CsRbLiInH6 (No. 156)
functional: r²SCAN
harmonic average of the effective mass of holes over crystal directions: 0.875 m_0

CaSiSeO6 (No. 149)
functional: SOGGA11
remark: doubtful
harmonic average of the effective mass of holes over crystal directions: 3.601 m_0

NaLiSe (No. 129)
functional: PBEsol+SOC
harmonic average of the effective mass of holes over crystal directions: 0.549 m_0

AlGa3Se4 (No. 5)
functional: EV93
remark: doubtful
harmonic average of the effective mass of holes over crystal directions: 0.690 m_0

La2S2BrI (No. 25)
functional: r²SCAN+D3(BJ)
remark: doubtful: it relaxed to a cell whose proportions differ from the given one's by over 8%
harmonic average of the effective mass of holes over crystal directions: 0.896 m_0

Rb3NbO4 (No. 44)
functional: AM05
harmonic average of the effective mass of holes over crystal directions: 3.863 m_0

Cs4HFBr2 (No. 10)
functional: GGA-PBEsol
remark: doubtful
harmonic average of the effective mass of holes over crystal directions: 1.817 m_0

FrAg4Br5 (Immm)
functional: GGA-PBEsol
remark: doubtful
harmonic average of the effective mass of holes over crystal directions: 0.579 m_0